Calculations on one HF molecule in amorphous SiO<sub>2</sub> network (in the ring of 8 Si and 8 O forming one cell's limiting constriction, whose centre lies 2.17 Å from the nearest atom of the undistorted network, shortest contact 1.58 Å for H···O) with rev-vdW-DF2 on r2SCAN+rVV10 geometries (remark: not checked against measurements; a learned potential made the glass) yield an activation energy of permeability (peak of the lowest-barrier path across the glass, gas-phase reference) of 0.09 eV and a diffusion barrier (highest point on the lowest-barrier path through the glass, relative to the lowest-energy site) of 0.45 eV.